First-principles data

compound	symmetry	functional	volume [Å³ per atom]
BaAgPO4	P-42_1m	OFR2	18.0